Computed values

[DD-PBE0 on HSE06 geometries] HfO4Zr [Pc, monoclinic], La_{Hf}–H_{i} pair, polar orthorhombic phase, Hf and Zr in alternate (001) planes, charge -1, spin 1/2, about C1 symmetry, nucleus: La with 8 O at 2.23 to 2.96 Å and 1 H at 2.46 Å, part of the defect, 3.43 Å from the atom with the most spin (remark: this charge is never the stable one): atomic spin population (Voronoi partitioning) = 0.040 electrons
[PBEsol ΔSCF on r2SCAN+rVV10 geometries] amorphous SiO2 with 4.1 OH per nm², C atom (in C2H7O3Si; bonded to 3 H and O; one of 2 alike) of the adsorbed product of the step O-Si(OMe)3* + H2O → O-Si(OH)(OMe)2* + MeOH (earlier: Si(OMe)4 binds at O-H and loses OMe as MeOH), coverage 0.69 per nm² (remark: not checked against measurements; one small patch, and a learned potential made the glass; the surface is metastable, as it has a lower form; the product may have lower forms): core-level C 1s binding-energy shift (relative to C bonded to 3 H and O in gaseous Si(OMe)4) = -0.11 eV
[HSE06-D3(BJ) on r2SCAN+rVV10 geometries] antiparallel bilayer of Bi2SeTe2 sliding from AbCaB CbAcB to AbCaB AcBaC stacking, registry given bottom first, anions in caps (remark: not checked against measurements): change in electrostatic potential difference across the slab (vacuum above minus vacuum below) = -73.0 mV, magnitude of ΔP_2D/2 on switching (out-of-plane dipole per unit area) = 0.323 pC/m
[r2SCAN with semicore states] amorphous phase of In-Ga-Zn-O with 1:4:1 cation stoichiometry, In atom (bonded to 6 O at 2.12 to 2.34 Å), defect-free, melt-quenched sample 6 (remark: such values missed their lab check, which had only other elements; a learned potential made the glass; the sign means little, as η is near 1): ¹¹⁵In quadrupolar coupling constant C_Q = 129 MHz
[HSE06 ΔSCF on r2SCAN+rVV10 geometries] hydroxylated monoclinic HfO2(-111) surface (2.3 terminal OH/nm², 2.3 bridging OH/nm²), surface Hf atom (bonded to 7 O and H; 2.0 Å below the adsorbate-free surface's top heavy atom) beside intact adsorbed SiH3(NEt2), 0.76 nm⁻² coverage (remark: its lab check passed, but had no case like this; less sure for a transition metal in a compound): Hf 4f7/2 core-level shift with respect to the substrate line = 0.08 eV
[rev-vdW-DF2//r2SCAN+rVV10] Nb(110) + 19.6 F/nm² (adsorbed on the bare surface), reaction HF(g) → F(surface) + 1/2 H2(g), A = 0.92 nm² per surface cell (remark: r2SCAN+rVV10 missed its lab check; a rebuilt layer, which a real surface needn't reach): ΔE_r averaged over coverage from 0 to this value = -1.62 eV
[r2SCAN+rVV10] adsorbate-free Co(0001), surface Co atom (bonded to 9 Co, and to Ga of the adsorbate; level with the adsorbate-free surface's top heavy atom; one of 3 alike) beside reacted GaCl3 (split into ClGa (on Co) and 2 × Cl (on Co)), 1.19 nm⁻² coverage (remark: other products may be lower): shortest Co–Co bond = 2.40 Å, max. Co-Co bond distance = 2.50 Å, substrate–adsorbate bond distance d(Co–Ga) = 2.41 Å
[DFT (r2SCAN)] NZr [Fm-3m, cubic], V_N–Br complex, Br with 6 Zr and 12 N neighbors: d_min(Br-Zr) = 2.57 Å, d_min(Br-N) = 3.25 Å, distance from Br to the nearest ideal N lattice site (vacant) = 0.00 Å
[DFT (r2SCAN)] NiSi [Pnma], Pt-O pair (Pt on Ni's site and O off-centre on a vacant Ni site), MnP type structure, 96-site supercell, 2.84 Å apart, on lattice sites 2.65 Å apart, sharing 1 host neighbour, O beside 3 Si: change in relaxation volume upon pair formation = 0.2 Å³, largest shift in position of any host atom = 0.31 Å, partial charge on platinum from Bader analysis = -1.57 e, d_min(Pt-Si) = 2.39 Å, displacement of Pt from the ideal lattice site = 0.08 Å, partial charge on oxygen from Bader analysis = -1.73 e
[rev-vdW-DF2] bare Mo(110), band of the antisymmetric C-H stretch of CH3 bonded to Mo and Si (2 modes per cell) at the reacting site after the step SiHMe3 → SiMe3* + H*, 1.1 nm² cell (remark: not checked against measurements; the product may have lower forms): per-cell infrared absorption intensity for light polarized normal to the surface = 0.0 km/mol
[DFT (r2SCAN)] amorphous In-Ga-Zn oxide (In:Ga:Zn = 1:3:6), O atom (bonded to 1 In, 1 Ga and 1 Zn; 2.90 Å from the defect) at an O vacancy (charge 0; the missing O was bonded to 1 In, 1 Ga and 2 Zn; nearest metals Zn at 1.6 Å, Zn at 1.7 Å, In at 2.2 Å, Ga at 2.4 Å and Zn at 2.8 Å) (remark: not checked against measurements; a learned potential made the glass; with the core hole its sign may differ): initial-state chemical shift of the O 1s binding energy from its mean in the defect-free film = -0.19 eV, initial-state oxygen 1s core-electron binding energy minus that of the same atom without the defect = 0.14 eV
[ωB97M-V/SMD//B3LYP-D4] B-O bond-breaking reaction in wet etching of borosilicate glass (modeled as a BF2-OSi(OH)3 cluster) by aqueous H2PO4⁻, 3 added explicit waters, c(etchant) = 1 mol/L, along the associative path (remark: this method missed its lab check; rough, as its top isn't a saddle): ΔE‡_elec(gas) contribution to ΔG‡ (25 °C) = 9.4 kJ/mol, implicit solvation term in ΔG‡ (25 °C) = 70.2 kJ/mol, ΔZPVE term in ΔG‡ (25 °C) = -4.0 kJ/mol, thermal enthalpy contribution to ΔG‡ at 25 °C = 1.9 kJ/mol, entropic component of the activation free energy (−TΔS, 25 °C) = -5.2 kJ/mol
[RPBE on r2SCAN+rVV10 geometries] NiSi2(001)/Pca2_1-HfO2(001)/NiSi2(001) junction in short circuit with Si termination of both electrodes, 8-cation-layer film, CaF2-type NiSi2 electrodes strained to the film's lattice, monodomain, sharp interfaces, polarization referenced to the cubic fluorite phase (remark: not checked against measurements; the electrode is strained by up to 6.7%; an electrode reconstructed): E_⊥ in the film (normal to the film plane, negative if opposing P) = -0.7 MV/cm
[hybrid DFT (HSE06)] β-CSi, migration of the cobalt interstitial, path: the lowest for long-range travel, charge +1 (remark: not checked against measurements): minimum eigenvalue of ΔP_ij = P_ij(saddle) − ⟨P_ij(ground state)⟩, averaged over orientations, P being the elastic dipole tensor (positive for expansion) = -5.5 eV, ΔP_2 (ΔP_1 ≤ ΔP_2 ≤ ΔP_3), principal values of the saddle-point elastic dipole minus the orientation-averaged ground-state dipole, positive = expansive = 4.8 eV, largest principal value of the saddle-point elastic dipole tensor relative to the orientationally averaged ground-state dipole tensor (positive for lattice expansion) = 15.2 eV
[LAK with a full core hole on r2SCAN geometries] amorphous In-Ga-Zn oxide (In:Ga:Zn = 1:1:2), O atom (of a hydroxyl; neighbours Ga at 1.85 Å (which has 4 O), In at 2.16 Å (5 O); H at 0.990 Å; 0.99 Å from the defect) at interstitial H (charge +1; as a hydroxyl; nearest metals Ga at 2.4 Å, Ga at 2.6 Å, In at 2.8 Å, Zn at 3.1 Å and In at 3.3 Å), 1 eV broadening, energy scale calibrated to ZnO's measured peak (remark: such values missed their lab check; a learned potential made the glass): O K-edge absorption onset at a cross section of 0.25 Mb = 533.67 eV, O K-edge XAS centroid (528–548 eV) = 539.42 eV, O K-edge XAS peak position (1st of 2 peaks) = 535.2 eV, absorption peak position E_peak at the O K edge (peak 2 of 2) = 539.0 eV
[transition-state theory on RPBE with PBEsol's prefactor] Au/Ir(110) (single adatom) (remark: the same calculation in r2SCAN+rVV10 missed its lab check on barriers; the prefactor is assumed, and may be tenfold off): surface exchange rate per path for the adatom at 25 °C = 3.9e-09 s⁻¹, surface exchange rate per path for the adatom at 100 °C = 5.5e-05 s⁻¹, surface exchange rate per path for the adatom at 250 °C = 3.0 s⁻¹, surface exchange rate per path for the adatom at 400 °C = 1200 s⁻¹
[rev-vdW-DF2] reaction Ti(CH3NCH2)(N(CH3)2)3* → Ti(N(CH3)2)3* + CH3NCH2* on Si/Ti-terminated C54-TiSi2(131) (axes a < b < c): length of the breaking Ti-N bond in the transition state = 2.71 Å, absolute value of the transition-state imaginary frequency, frozen slab = 159 1/cm, net atomic Bader charges summed over the adsorbate in the transition state = -1.29 e, ΔE_ZPE‡ for the forward reaction = 0.00 eV
[RPBE] V_O near the m-HfO2(001)/a-SiO2 interface, 6.0 Å into the amorphous SiO2 from interface 1, total charge 0, reaction: Si-Si + HF → Si-F + H-Si (remark: one path at one site in one model; not checked against measurements): energy change from the isolated neutral site and gaseous HF to the initial state = 0.15 eV, ΔE_TS vs. neutral site + HF(g) = 1.93 eV, relative energy of the final state (zero: separated neutral site and HF gas molecule) = -0.64 eV
[HSE06 + one-dimensional multiphonon theory] diamond (C), Y_{C} center, spin-polarized, total moment 1 μB at charge state +2 and 0 μB at charge state +1 (remark: may be a broken-symmetry spin state; the spin is unsure; the carrier changes its orbital on the way; from an extrapolated curve; depends on where the coupling is taken; such values missed their lab check badly, and real capture can be far faster): direct non-radiative multiphonon capture cross-section for holes at 300 K, defect initially in charge state +1 = 3.8e-18 cm², direct non-radiative multiphonon capture cross-section for holes at 150 K, defect initially in charge state +1 = 4.3e-19 cm², direct non-radiative multiphonon capture cross-section for holes at 450 K, defect initially in charge state +1 = 9.5e-18 cm², direct multiphonon hole capture coefficient at 300 K for the defect in charge state +1 = 5.7e-11 cm³/s, local Arrhenius activation energy of the cross-section for capturing a hole at charge +1, near 300 K = 0.07 eV
[RPBE on rescaled r2SCAN geometries] Al2Sc [Fd-3m, cubic], freestanding 1.09-nm-thick (111)-oriented thin film, 9-atomic-layer slab, both surfaces Al-terminated, unrelaxed spacing of 1.64 Å to the subsurface Sc layer, T = 300 K, transport along [10-1] (remark: not checked against measurements): ballistic conductance per unit width at E − E_F = -0.2 eV = 8.49 G₀/nm, ballistic conductance per unit width at E − E_F = -0.1 eV = 7.54 G₀/nm, ballistic conductance per unit width at E − E_F = +0.1 eV = 6.42 G₀/nm, ballistic conductance per unit width at E − E_F = +0.2 eV = 4.91 G₀/nm
[r2SCAN ΔSCF on r2SCAN+rVV10 geometries] bare CoSi2(111), ending in a Si-Co-Si trilayer, surface Si atom (bonded to Co, and to O and 2 Cl of the adsorbate; 1.2 Å above the adsorbate-free surface's top heavy atom) beside reacted WOCl4 (split into Cl2OW (on Co and Si), Cl (on Si) and Cl (on Co and Si)), coverage 0.91 per nm² (remark: its lab check passed, but had no case like this; other products may be lower): Si 2p3/2 BE (vs. E_F, one-point calibration to experiment) = 101.00 eV, Si 2p3/2 core-level shift with respect to the substrate line = 1.61 eV, Si 2p3/2 CLS in the initial-state approximation, relative to the substrate peak = 1.13 eV, final-state term of ΔE_B(Si 2p3/2) relative to the substrate peak = 0.48 eV
[HSE06-D3(BJ)//r2SCAN+rVV10] otherwise H-covered Ge(001)-2×1, reaction I* + H* → HI(g) (recombinative desorption) at neighbouring atoms of two dimers in one row (Ge-I and Ge-H), 2.56 nm² cell (remark: not checked against measurements): energy of reaction to the separated products = 2.78 eV
[r2SCAN with HSE06 band edges] zircon (O4SiZr), Cr_{Zr} center (remark: such peaks were too low in GaN; this method missed its lab check on levels): peak emission energy E_em for electron capture at charge 0 (if radiative) = 3.26 eV
[hybrid DFT (HSE06)] zinc-blende GaSb, Ga_{Sb} center, lowest-energy configuration for each charge state (remark: the spin is unsure; it may have changed its form; not checked against measurements): formation energy relative to the unstrained crystal at -1.5% hydrostatic volume strain, defect charge 0 = -24 meV, E_f(ε) − E_f(0) for charge state q = 0, biaxial strain ε = -2% in the (001) plane, most favorable orientation = -190 meV, change in defect formation energy at -1% strain under uniaxial stress along [110] for charge state 0, most favorable orientation = -89 meV
[G0W0@ωB97X-D3(BJ)//ωB97X-D3(BJ)] gaseous TaCl4(acac), name: (acetylacetonato)tetrachlorotantalum (remark: not checked against measurements): ionization energy of occupied level 13, counted from the highest, degenerate levels grouped = 13.8 eV, ionization energy of occupied level 14, counted from the highest, degenerate levels grouped = 14.0 eV, ionization energy of occupied level 15, counted from the highest, degenerate levels grouped = 14.5 eV, ionization energy of occupied level 16, counted from the highest, degenerate levels grouped = 15.2 eV, ionization energy of occupied level 17, counted from the highest, degenerate levels grouped = 15.3 eV, ionization energy of occupied level 18, counted from the highest, degenerate levels grouped = 15.7 eV
[optB88-vdW//rev-vdW-DF2] adsorbed CHCOH → adsorbed CCOH + adsorbed H on η2-CuAl(001) with Al/Cu termination, lattice axes labelled so that b < c < a (remark: the same calculation in rev-vdW-DF2 missed its lab check): activation energy from the adsorbed reactant = 1.64 eV, transition-state energy referenced to the vapor-phase reactant = -1.10 eV
[ωB97M-V//ωB97X-D3(BJ)] reactant complex of the gas-phase abstraction Ni(Me-amd)2 + OH → Ni(CH3NC(CH2)NCH3)(Me-amd) + H2O, doublet; Me-amd: N,N'-dimethylacetamidinate (remark: not checked against measurements): relative enthalpy ΔH at 298 K (isolated reactants taken as zero) = -151.7 kJ/mol
[DFT-PBEsol] lateral Cu transport along the coincidence interface of the (111) face of Rh with the Si-terminated (111) face of 3C-SiC, near-coincidence 4:3 cell, rotated through 30°, SiC layer under 0.7% and 0.7% in-plane strain (remark: the same calculation in r2SCAN missed its lab check; an idealized interface): total activation energy for diffusion along [-101] = 3.27 eV, total activation energy for diffusion along [1-21] = 3.27 eV
[transition-state theory on PBEsol with r2SCAN+rVV10's prefactor] lone Sn adatom on stepped Cu(111) at the B step (triangular microfacet) (remark: the same calculation in r2SCAN+rVV10 missed its lab check on barriers; only a scale, as the barrier is under 3 kT): intralayer hop rate per path on the terrace, 25 °C = 2e+11 s⁻¹, intralayer hop rate per path on the terrace, 100 °C = 2.9e+11 s⁻¹, intralayer hop rate per path on the terrace, 250 °C = 4.3e+11 s⁻¹, intralayer hop rate per path on the terrace, 400 °C = 5.3e+11 s⁻¹
[r2SCAN+rVV10] H/Re(0001) (single adatom): closest Re separation at the diffusion saddle point (lowest-barrier hop) = 1.84 Å, transition-state height above the clean surface's topmost atom, for the lowest-barrier hop = 1.25 Å, Bader charge in the transition state (TS) of the easiest hop = -0.35 e, magnitude of the adatom's Hirshfeld spin moment at the transition state of the lowest-barrier hop = 0.00 Bohr magnetons
[r2SCAN+rVV10] clean, distorted cubic TaN(100) surface, surface Ta atom (bonded to 5 N, and to C of the adsorbate; 0.6 Å below the adsorbate-free surface's top heavy atom; one of 2 alike) beside intact adsorbed thiophene, 0.65 nm⁻² coverage (remark: the thin slab distorts; the surface is metastable, as it has a lower form): smallest bond length d(Ta–N) = 2.18 Å, length of the longest tantalum–nitrogen bond = 2.30 Å, substrate–adsorbate bond distance d(Ta–C) = 2.31 Å
[rev-vdW-DF2] the reaction Ni(tmeda)Cl2* + H* → Ni(tmeda)Cl* + HCl* on Al-terminated Ni2Al3(10-11), tmeda: tetramethylethylenediamine (remark: this method puts whole depositions too far uphill): surface reaction energy ΔE, each adsorbate in its own cell = 1.61 eV